Crystal	Method	Remark	0 K thermochemical threshold energy [eV]
the gas-phase dissociative ionization e⁻ + ZrF4(SMe2) → ZrF4⁺ + Me2S + 2 e⁻	B2GP-PLYP-D3(BJ)//ωB97X-D3(BJ)	not checked against measurements	14.84